Simulation summary

1. Si1−xGex (x = 0.1875)/Si1−xGex (x = 0.6875) grown on Si0.3125Ge0.6875(001): HSE06 with spin–orbit coupling CBO (second layer relative to the first layer) 0.474 eV, VBO (first layer relative to the second layer) -0.271 eV, calculated bandgap of the first layer 0.729 eV, calculated bandgap of the second layer 0.931 eV
2. tetragonal VNi3(001)/orthorhombic Gd3GaO6(110) stack: r²SCAN+rVV10 (remark: this method failed a lab check: work of separation) ideal work of separation 1.94 J/m^2